Simulation summary

We ran r2SCAN+D4 on RbLi₂BiBr₃Cl₃ [P1, triclinic] (remark: doubtful: it includes the strain energy of another functional's geometry) and found that its mixing enthalpy with respect to R3̄ RbLi₂BiCl₆ and R3̄ RbLi₂BiBr₆ is -1.345 meV/atom.